Formula	Space group	Functional	g(EF) [per eV per atom]
Ra₂AmIrO₆	Fm3̄m	r2SCAN	0.22
Pd₄CuAu₃	I4/mmm	r2SCAN	0.49
Ca₂CuAl₇	P4̄m2	r2SCAN	0.23
V6W5Mo	Immm	r2SCAN	0.80
CaLaPd₄Ga₂	P6̄m2	r2SCAN	0.47
MnNi₄Pt	F4̄3m	r2SCAN	0.95
BaLa5P6	C2/m	r2SCAN+rVV10	0.65
La4ZrZn5	P4/mmm	r2SCAN	0.89